r²SCAN+U run on SrPbCu4O4 [P-1] finished: bulk modulus B0 = 57 GPa
r²SCAN+U run on double perovskite Ca2FeWO6 [P21/c] finished: bulk modulus B0 = 151 GPa
r²SCAN+rVV10 run on KTlIn2TeSe3 [P21] finished: bulk modulus B0 = 27 GPa
DFT-r2SCAN run on Ca3CdO4 [#139] finished: bulk modulus B0 = 123 GPa
r²SCAN+rVV10 run on LiBi3 [#123] finished: bulk modulus B0 = 47 GPa
r²SCAN+rVV10 run on Ni2Zr3S6 [R3c] finished: bulk modulus B0 = 94 GPa
DFT-r2SCAN run on BaW6Br3Cl11 [#4] finished: bulk modulus B0 = 6 GPa
DFT-r2SCAN run on Li3Mo2N4 [#166] finished: bulk modulus B0 = 147 GPa
DFT-r2SCAN run on AgGa2Si2As5 [P21] finished: bulk modulus B0 = 73 GPa
DFT-r2SCAN run on Mn2Al3 [#213] finished: bulk modulus B0 = 85 GPa
r²SCAN+U run on PbCu2O4 [#88] finished: bulk modulus B0 = 155 GPa
r²SCAN+rVV10 run on HgAl2SiAs4 [#82] finished: bulk modulus B0 = 75 GPa
DFT-PBEsol run on Sc7Ti4N12 [P-1] finished: bulk modulus B0 = 212 GPa
DFT-r2SCAN run on Re3CN [#164] finished: bulk modulus B0 = 401 GPa
DFT-r2SCAN run on Ra2Pd2Au [#63] finished: bulk modulus B0 = 40 GPa
DFT-r2SCAN run on TaIr [#51] finished: bulk modulus B0 = 292 GPa
DFT-r2SCAN run on Zn2Si5O12 [#4] finished: bulk modulus B0 = 33 GPa
DFT-r2SCAN run on Pd4Pt16As5Se11 [#1] finished: bulk modulus B0 = 140 GPa
DFT-r2SCAN run on YAu [#63] finished: bulk modulus B0 = 90 GPa
DFT-r2SCAN run on Ti4RuOs3 [#166] finished: bulk modulus B0 = 254 GPa
r²SCAN+rVV10 run on Sr4SnTe5 [#12] finished: bulk modulus B0 = 38 GPa
DFT-r2SCAN run on Al2Si2O7 [#15] finished: bulk modulus B0 = 146 GPa
DFT-r2SCAN run on KTl6In7S14 [R-3] finished: bulk modulus B0 = 53 GPa
DFT-r2SCAN run on MgCdP4 [Pc] finished: bulk modulus B0 = 60 GPa